Q: What does PET-MAD, anharmonic (SCPH), on a structure that the potential relaxed and DFT didn't give for FrRbHfF6 (francium rubidium hafnium fluoride) (Cm, #8) (temperature: 300)?
A: The lowest static phonon frequency in the supercell at 300 K (SCPH, machine-learned potential) is 15 cm^-1, the static frequency of the softest cell-doubling mode at 300 K (SCPH, machine-learned potential) is 15 cm^-1, the static SCPH frequency of the lowest zone-center optical mode (when polar) at 300 K using an MLIP is 22 cm^-1, the degree of anharmonicity at 300 K with zero-point vibrations included (SCPH, ML potential) is 0.39, the F_vib(300 K, SCPH, MLIP) is -25.3 meV per atom and the SCPH stabilisation temperature with a machine-learned force field is 0.0 K.

Task: estimate the PET-OMat, anharmonic (SCPH), on a structure that the potential relaxed and DFT didn't result for CrThP2O8 (P-1) (temperature: 300).
Answer: lowest static phonon frequency in the supercell at 300 K (SCPH, machine-learned potential) 48 cm^-1, static frequency of the softest cell-doubling mode at 300 K (SCPH, machine-learned potential) 48 cm^-1, degree of anharmonicity at 300 K with zero-point vibrations included (SCPH, ML potential) 0.20, F_vib(300 K, SCPH, MLIP) 58.6 meV per atom, SCPH stabilisation temperature with a machine-learned force field 0.0 K and anharmonicity measure σ^A at 300 K without zero-point motion (SCPH, machine-learned potential) 0.19

Task: estimate the PET-MAD, anharmonic (SCPH), on a structure that the potential relaxed and DFT didn't result for CsAsF6 (R-3, #148) (temperature: 300).
Answer: lowest static phonon frequency in the supercell at 300 K (SCPH, machine-learned potential) 17 cm^-1, static frequency of the softest cell-doubling mode at 300 K (SCPH, machine-learned potential) 24 cm^-1, anharmonicity measure σ^A at 300 K (SCPH, MLIP) 0.28, F_vib(300 K, SCPH, MLIP) 9.1 meV per atom and SCPH stabilisation temperature with a machine-learned force field 0.0 K

Q: What does PET-MAD, anharmonic (SCPH) (on a structure that the potential relaxed and DFT didn't) give for PdBi2 (Pnnm) (temperature: 300)?
A: The lowest static phonon frequency in the supercell at 300 K (SCPH, machine-learned potential) is 20 cm^-1, the static frequency of the softest cell-doubling mode at 300 K (SCPH, machine-learned potential) is 28 cm^-1, the anharmonicity measure σ^A at 300 K (SCPH, MLIP) is 0.25, the F_vib(300 K, SCPH, MLIP) is -67.8 meV per atom and the SCPH stabilisation temperature with a machine-learned force field is 0.0 K.